Computed values

| Crystal | Symmetry | Case | Theory | Theoretical E<sub>gap</sub> [eV] |
|---|---|---|---|---|
| Ti<sub>5</sub>SnIn<sub>2</sub>O<sub>2</sub> | I4/mmm | - | HSE06 | 0.0 |
| Sn<sub>3</sub>Ge<sub>4</sub>C | P3m1 | under an applied pressure of 3 GPa | HSE06 | 0.0 |